{"compound": "1T-hafnium(IV) telluride", "space_group": "P-3m1, trigonal", "method": "r2SCAN+D3(BJ)", "density of states N(E) averaged over approximately EF ± 0.2 eV [states/eV per atom]": 0.158, "⟨vF⟩ [10⁵ m/s]": 3.666}
{"compound": "In4Se3S", "space_group": "Pmm2, orthorhombic", "method": "HSE06+D3(BJ)", "calculated width of the largest electronic gap close to EF [eV]": 1.249, "calculated energy gap between occupied and unoccupied states [eV]": 1.249}
{"compound": "SnPb5S3Te2Se", "space_group": "Cm, monoclinic", "method": "PET-OMat-S (machine-learned potential)", "E_f [eV per atom]": -0.46}
{"compound": "(11-20)-oriented YScAu2Ga2 surface", "space_group": "P-3m1, trigonal", "system": "slab thickness = 4.4 Å", "method": "HISS", "work function φ [eV]": 4.04}